r²SCAN+rVV10 gives the etch step (*N)SiF3 + HF(g) → *NH + SiF4(g) (HF breaking the last Si-N back bond, with a neighbouring group of the surface as the proton's relay; once the site has reacted with 2 HF) on amorphous Si<sub>3</sub>N<sub>4</sub> functionalized with NH<sub>2</sub> (4.3/nm²) and NH (4.3/nm²) (surface Si with pre-reaction bonds to F of 1.58, 1.58 and 1.58 Å and to N of 1.67 Å, of which the 1.67 Å one breaks, lateral cell area 1.16 nm²) (remark: one patch of a glass that a learned potential made; one site of one small amorphous model; the surface is metastable, as it has a lower form) a highest occupied orbital energy of the initial slab on the absolute vacuum scale of -5.13 eV and a LUMO level of the slab before the etch step (E<sub>vac</sub> = 0) of -1.17 eV.
r²SCAN+rVV10 gives the reaction B-O-H* + SiCl4 → B-O-SiCl3* + HCl (next cycle's ligand exchange; following O-H* + BCl3 → O-BCl2* + HCl and then O-BCl2* + H2O → O-BCl(OH)* + HCl and then O-BCl(OH)* + H2O → O-B(OH)2* + HCl; the grafted B is bonded to one O of the surface) on low-cristobalite SiO<sub>2</sub>(101) carrying 4.9 single (Q³) SiOH groups per 100 Å² (calculated in a cell of 1.63 square nanometers) a top of the slab's occupied states referenced to vacuum before the step of -8.05 eV, a vacuum-aligned lowest empty level of the slab before the surface reaction of -1.42 eV, a slab HOMO energy vs. vacuum after reaction (any gas-phase product removed) of -7.83 eV and a lowest unoccupied energy level of the product slab with respect to vacuum, without any gaseous by-product of -1.30 eV.